With r2SCAN+rVV10, we obtain for 3-hexyne adsorbed on amorphous HfO2 surface with an OH density of 6.7 nm⁻² (1.19 nm² surface unit cell) (remark: not checked against measurements; one patch of a glass that a learned potential made) a molecular adsorption energy (negative if bound) of -0.95 eV. With RPBE//r2SCAN+rVV10, we obtain for the reaction Zr* + 4 F* + 4 Hhfac(g) → Zr vacancy + Zr(hfac)4(g) + 4 HF(g) at a top Zr atom (originally bonded to already come out onto the surface, 6.4 Å from its site, and has 6 F) on F-covered monoclinic ZrO2(-111), 18.0 F atoms/nm² (1.33 nm² supercell with the surface rebuilt) (remark: r2SCAN+rVV10 missed its lab check on which materials etch; the surface has many rebuilt forms, and lower ones may exist; the surface is metastable, as it has a lower form) an overall reaction energy per removed atom of 2.30 eV. With PBE0-D3(BJ)//ωB97X-D3(BJ), we obtain for the gas-phase dissociative ionization e⁻ + GeF4(py) → GeF3(py) + F⁺ + 2 e⁻ (py: pyridine) (remark: not checked against measurements) a reaction threshold energy from thermochemistry at 0 K of 22.62 eV. Calculations on the reaction N-SiH2Cl* + NH2 → N-SiHCl* + NH3 (hydrogen abstraction by a radical; following N-H* + SiH2Cl2 → N-SiH2Cl* + HCl; the grafted Si is bonded to one NH of the surface) on β-Si3N4(0001) with 6.0 NH2 and 6.0 NH per nm² (1.50 nm² cell) with RPBE//r2SCAN+rVV10 (remark: not checked against measurements) yield an energy barrier relative to the adsorbed reactants of 0.03 eV, a transition-state energy relative to the separated reactants of 0.01 eV, a reverse barrier from the adsorbed products of 0.98 eV and an effective activation barrier E_eff (maximum height of any state above any preceding state, desorption included) of 0.03 eV. Calculations on W at the (11-22)[1-100] symmetric tilt grain boundary in hcp Ru (substituting for Ru, 1.06 solute atoms per nm²) with LAK + Landauer transport (remark: the same calculation in r2SCAN missed its lab check on pure metals' clean boundaries; may not be converged) yield an added area-specific resistance vs. the undoped boundary of 0.042 fΩ m², an area-specific resistance of 0.435 fΩ m², a ⟨R⟩, average electron reflection probability of 42.3 % and a Landauer–Büttiker conductance per unit area of 0.9721 ×10¹⁵ S/m². With r2SCAN, we obtain for Zn_Ce in ceria (CeO2) an unpaired-spin count for q = +4 of 2, an unpaired-spin count for q = +3 of 1, an unpaired-spin count for q = +2 of 0.0, an unpaired-spin count for q = +1 of 1, an unpaired-spin count for q = 0 of 0.0 and an unpaired-spin count for q = -2 of 0.0. With transition-state theory on r2SCAN+rVV10, we obtain for MoCl5 adsorbed on a full inhibitor layer of acetic acid (bound by AcOH + OH* → C2H3O2* + H2O; 3.8 per nm²), less one molecule per cell, on disordered RuO2 layer on Ru(0001), with 3.8 OH per nm² (a model of ruthenium's native oxide) (1.57 nm² cell) (remark: not checked against measurements; one patch of a glass that a learned potential made; the reference layer relaxed to a lower form; with estimated vibrations) an Arrhenius activation energy of molecular desorption at 400 °C of 1.93 eV, a log10(A_des / s⁻¹) for molecular desorption at 400 °C of 19.0, a log10 of the first-order rate constant for molecular desorption in s⁻¹ at 250 °C of 0.4, a log10 of the first-order rate constant for molecular desorption in s⁻¹ at 400 °C of 4.6 and a log10 of the first-order rate constant for molecular desorption in s⁻¹ at 550 °C of 7.2. Calculations on 2H-MoS2 (P63/mmc) with a substitutional As_S density of 3.7×10²⁰ cm⁻³ (1% of the S sublattice) (layered bulk crystal, periodic neutral dopants, pristine r2SCAN+rVV10 cell, no SOC) with TASK on r2SCAN+rVV10 geometries (remark: the same calculation in HSE06 missed its lab check; the band edge that is followed isn't the host's outermost in this method) yield a calculated E_g(doped) − E_g(undoped), taken between host-like band edges of -0.035 eV.